RuSc6P2 in P31m, neutral V_Sc center (12-fold site), 27-atom simulation cell, with respect to the elemental phases | hybrid DFT (HSE06) (remark: doubtful: it includes the strain energy of another functional's geometry) | defect formation energy: 1.25 eV
MnNi3Ga2 in P-3m1, (10-10) surface, 10.5 Å film | DFT (r2SCAN) | density of states within about 0.2 eV of the Fermi level: 0.597 states/eV per atom | spin polarisation near the Fermi level: -21.01 % | largest spin moment on one atom: 3.830 μB
InNiZrSe3 in Cmcm, neutral Ni_Zr center, 36-atom simulation cell | v2-sregTM | density of states within about 0.4 eV of the Fermi level: 0.629 states/eV per atom
Na2FrP in Pmmn, neutral V_Fr center, 32-atom simulation cell, with respect to the elemental phases | DFT (PBEsol) | defect formation energy: 1.48 eV
ZnRhMg in I4/mmm, (001) surface plane, 6.8 Å slab | hybrid DFT (HSE06) (remark: doubtful: it includes the strain energy of another functional's geometry) | surface energy: 0.73 J/m2
ZnLiNaSe2 in C2/m, (010) surface plane, 8.1 Å slab | optB88-vdW | electron affinity: 3.36 eV
Al2Sc3As3Se3 in Pmm2 | PET-OMat-S (machine-learned potential) | energy of formation: -0.91 eV/atom
NiLa2Sb in Pnma | DFT (r2SCAN) | energy of formation: -0.91 eV/atom
W3NbSe7Te in P3m1, neutral V_Se center (site 4 of 7), 48-atom simulation cell | mBEEF | density of states within about 0.4 eV of the Fermi level: 0.155 states/eV per atom
SnCd2GeP4 in I-4 | PET-MAD-S 1.6 (machine-learned potential) | bulk modulus: 66 GPa
Mg3Zr4 in P63/m, (0001) surface, 5.0 Å film | DFT (r2SCAN) | work function: 3.81 eV
InAgNi4 in F-43m, Pd_Ag center, 1 out of 4 | AM05 (remark: not the ground state; doubtful) | density of states within about 0.4 eV of the Fermi level: 1.096 states/eV per atom